Simulation summary

With r²SCAN+rVV10, we obtain for RbIn4I5 in #87 a formation energy of -0.9 eV/atom.